gas-phase reaction Si(CH3)3(NHSi(CH3)3) + Si(OH)(OSiH3)3 → Si(OH)(CH3)3 + Si(CH3)3(NHSi(OSiH3)3), second reactant: a molecular model of a lone silanol; surface modeled: silica
functional: ωB97X-D3(BJ)
reaction entropy change ΔS at 298 K and a pressure of 1 bar: -14.0 J/(mol K)
ΔZPE of reaction: 0.2 kJ/mol

the gas-phase abstraction VCl4 + SiH3 → VCl3 + SiH3Cl
functional: ωB97X-D3(BJ)
reaction entropy change ΔS at 298 K and a pressure of 1 bar: 8.2 J/(mol K)
ΔZPE of reaction: 7.8 kJ/mol

gas-phase formation of TiF₃I and SiH₂FI from TiF₄ and SiH₂I₂ via ligand exchange
functional: ωB97X-D3(BJ)
reaction entropy change ΔS at 298 K and a pressure of 1 bar: 18.0 J/(mol K)
ΔZPE of reaction: 1.4 kJ/mol

gas-phase formation of HfH(CH₃O)₃ and BH₂OCH₃ from Hf(CH₃O)₄ and BH₃ via ligand exchange
functional: ωB97X-D3(BJ)
reaction entropy change ΔS at 298 K and a pressure of 1 bar: 18.1 J/(mol K)
ΔZPE of reaction: 7.6 kJ/mol

gas-phase formation of HfHI₃ and SiH₃SiH₂I from HfI₄ and Si₂H₆ via ligand exchange
functional: ωB97X-D3(BJ)
reaction entropy change ΔS at 298 K and a pressure of 1 bar: 37.5 J/(mol K)
ΔZPE of reaction: -1.8 kJ/mol

gas-phase oxidative addition Rh(hfac)(CO)2 + H2 → RhH2(hfac)(CO)2, hfac: hexafluoroacetylacetonate
functional: ωB97X-D3(BJ)
reaction entropy change ΔS at 298 K and a pressure of 1 bar: -102.2 J/(mol K)
ΔZPE of reaction: 17.0 kJ/mol

the gas-phase reaction MoOF4 + cyclo[OSiH2OSiH2] → MoO(OSiH2OSiH2F)F3, second reactant: a molecular model of a siloxane ring of two Si; surface modeled: silica
functional: ωB97X-D3(BJ)
remark: the new group bends back onto the metal, which a surface may not allow
reaction entropy change ΔS at 298 K and a pressure of 1 bar: -143.3 J/(mol K)
ΔZPE of reaction: 5.2 kJ/mol

gas-phase metathesis of TiCl₄ with SiH₃N(CH₃)₂ to form Ti(N(CH₃)₂)Cl₃ and SiH₃Cl
functional: ωB97X-D3(BJ)
reaction entropy change ΔS at 298 K and a pressure of 1 bar: 5.4 J/(mol K)
ΔZPE of reaction: -1.0 kJ/mol

the gas-phase oxidative addition Ru(PhEt) + HI → RuH(PhEt)I, PhEt: ethylbenzene
functional: ωB97X-D3(BJ) (ωB97X-V for some structures)
reaction entropy change ΔS at 298 K and a pressure of 1 bar: -161.2 J/(mol K)
ΔZPE of reaction: 15.6 kJ/mol

the gas-phase abstraction PtCl2(CO)2 + H → PtCl(CO)2 + HCl
functional: ωB97X-D3(BJ)
reaction entropy change ΔS at 298 K and a pressure of 1 bar: 64.0 J/(mol K)
ΔZPE of reaction: 9.2 kJ/mol

exchange reaction HfCl₄(g) + Al(N(CH₃)₂)3(g) → Hf(N(CH₃)₂)Cl₃(g) + Al(N(CH₃)₂)2Cl(g)
functional: ωB97X-D3(BJ)
reaction entropy change ΔS at 298 K and a pressure of 1 bar: 35.2 J/(mol K)
ΔZPE of reaction: 0.3 kJ/mol

the gas-phase oxidative addition Mo(CH2CHCH2)Cp(CO) + CH3CH2I → Mo(CH2CHCH2)(C2H5)CpI(CO)
functional: ωB97X-D3(BJ)
reaction entropy change ΔS at 298 K and a pressure of 1 bar: -200.4 J/(mol K)
ΔZPE of reaction: 11.0 kJ/mol

the gas-phase protolysis Rh(acac)(cod) + N2H4 → Rh(NH2NH)(cod) + Hacac, Hacac: acetylacetone (enol), acac: acetylacetonate, cod: 1,5-cyclooctadiene
functional: ωB97X-D3(BJ)
reaction entropy change ΔS at 298 K and a pressure of 1 bar: 25.6 J/(mol K)
ΔZPE of reaction: -2.3 kJ/mol

gas-phase formation of SnHCl and BH₂Cl from SnCl₂ and BH₃ via ligand exchange
functional: ωB97X-D3(BJ)
reaction entropy change ΔS at 298 K and a pressure of 1 bar: 15.0 J/(mol K)
ΔZPE of reaction: -1.9 kJ/mol

gas-phase oxidative-addition pathway from Ru(C₆H₆) + H₂O to RuH(C₆H₆)(OH)
functional: ωB97X-D3(BJ) (ωB97X-V for some structures)
reaction entropy change ΔS at 298 K and a pressure of 1 bar: -151.0 J/(mol K)
ΔZPE of reaction: 7.2 kJ/mol

gas-phase protolysis InCp + HCOOH → In(HCOO) + CpH
functional: ωB97X-D3(BJ)
reaction entropy change ΔS at 298 K and a pressure of 1 bar: 13.3 J/(mol K)
ΔZPE of reaction: -3.1 kJ/mol